Simulation summary

compound & space group & system & method & remark & substitution energy [eV] \\
\hline
IrSbTe & P2$_{1}$3 & Pb substitutional on Sb, 1 in every 8 substituted & r2SCAN & - & 1.33 \\
Ag$_{2}$ZnSnS$_{4}$ & I$\bar{4}$2m & Hg substitutional on Ag, 1 in every 8 substituted & rMS-RPBEl & doubtful: it includes the strain energy of another functional's geometry & 0.71 \\
Ni$_{3}$C & P6$_{3}$22 & Pd substitutional on Ni, 1 in every 18 substituted & HSE06 & doubtful: it includes the strain energy of another functional's geometry & 0.24 \\
MgRh$_{2}$Pt & P4/mmm & Cd substitutional on Mg, 1 in every 8 substituted & r2SCAN+SOC & - & 1.30 \\
2H-MoTe2 & P63/mmc & P substituting for Mo, 1 in 8 & MS1 & doubtful: it includes the strain energy of another functional's geometry & 3.12 \\
Pd$_{2}$B & Pnnm & Mg substitutional on Pd, 1 in every 16 substituted & PBEsol & - & 0.35 \\
CoSn2 & I4/mcm & Hf substituting for Co, 1 in 8 & PET-OMat-S (machine-learned potential) & - & 0.08 \\
Ba$_{2}$AuCu$_{3}$As$_{4}$ & C222 & Sn substitutional on As (site 1 of 3), 1 in every 12 substituted & PBEsol & - & 0.36 \\